Computed values

formula & symmetry & functional & ΔE$_f$ [eV/atom] \\
\hline
LuIrBe & P4/nmm & r2SCAN & -0.76 \\